We ran DFT (PBEsol) on CaMnF₄ [P2₁/c, no. 14] and found that its compression modulus is 67 GPa.